Computed values

According to ωB97X-D3(BJ), the gas-phase proton-transfer reaction Mo(CH2CHCH2)4 + CH3OH → Mo(CH2CHCH2)3(CH3O) + CH3CHCH2 has a length of the reacting Mo–C bond in the first reactant of 2.29 Å, a Mo–C Mayer bond order in the first reactant (reacting bond) of 1.93, a Hirshfeld charge of Mo in the first reactant of 0.48 e, an internuclear distance of the reacting H–O bond in the second reactant of 0.96 Å and a Mayer bond order in reactant 2 of the H–O bond involved in the reaction of 0.98.
At the ωB97X-D3(BJ) level, the transition state of the gas-phase abstraction Cu(Me-amd) + Cl → Cu(CH3NC(CH3)NCH2) + HCl (doublet path; Me-amd: N,N'-dimethylacetamidinate) shows a breaking carbon–hydrogen bond distance of 2.39 Å, a C-H Mayer bond order (breaking bond) of 0.09, a r_Cl–H (forming bond) of 1.32 Å and a forming-bond Cl-H Mayer BO of 0.84.
According to GGA-PBEsol, polar orthorhombic (Pca21) Hf0.5Zr0.5O2 with Sc on 3.12% of the cation sites and F on 1.56% of the anion sites (stress-free, one quasi-random Zr16Hf15ScO63F cell, uniform polarization reversal with oxygen crossing the cation planes, through Pbcm) (remark: not checked against measurements) has a polarization reversal barrier of 147.2 meV per formula unit, an energy of the polarization-reversed state with respect to the starting state, for a fixed dopant arrangement of 0.5 meV per formula unit and a P_sp (half the switching charge along c) of 66.1 μC/cm².
According to rev-vdW-DF2//r²SCAN+rVV10, the etch step (*O)2SiCl2 + HCl(g) + H2O(g) → (*O)SiCl3 + *OH + H2O(g) (HCl breaking the Si-O back bond, with H2O as the proton's relay; once the site has reacted with 1 HCl) on amorphous SiO2 surface with a coverage of 4.1 OH/nm² (Si site with initial bond lengths Si-O 1.60, 1.61 Å and Si-Cl 2.02, 2.04 Å, breaking the 1.61 Å bond, 1.45 nm² cell) (remark: not checked against measurements; a proton is already shared or passed in the adsorbed state; one patch of a glass that a learned potential made; one site of one small amorphous model; the surface is metastable, as it has a lower form) has an E(slab with both reactants co-adsorbed) − E(slab) − ΣE(isolated molecules) of -1.22 eV.
At the optB88-vdW//rev-vdW-DF2 level, the reaction AlH2(N(CH3)3)* → AlH(N(CH3)3)* + H* on Al-terminated D023-ZrAl3(110) (remark: this method puts whole depositions too far uphill) shows a reaction energy for separately adsorbed reactants and products of 0.18 eV.
At the r²SCAN level, an O vacancy with added 2 H near the interface of Al2SiO5 on GaN(0001) (0.8 Å into the amorphous Al2SiO5 from interface 1, the Ga face, (0001), of GaN against Al2SiO5) (remark: one site in one model; the passivant doesn't stay bonded at the defect; its depth differs with its charge; the same calculation in HSE06 missed its lab check) shows an energy of the +4/+2 transition level relative to the valence-band edge of GaN of 0.64 eV.
According to HSE06 ΔSCF on r²SCAN geometries, the Si_Al–Y_Al center in corundum (Al2O3) (charge -1, atom: Y with 6 O at 2.15 to 2.22 Å and 1 Si at 2.61 Å, part of the defect) (remark: such values missed their lab check, which had only other elements) has an Y 3d BE shift referenced to the yttrium-on-aluminum defect with charge 0 of -2.31 eV.
According to optB88-vdW//rev-vdW-DF2, the I-loss step SiH2I* → SiH2* + I* on the ScSi(010) slab (Sc/Si-terminated, bulk cell edges c < a < b) (remark: not checked against measurements; a bond is so stretched that an adsorbate may be little more than its pieces) has a reaction energy for separately adsorbed reactants and products of -0.74 eV.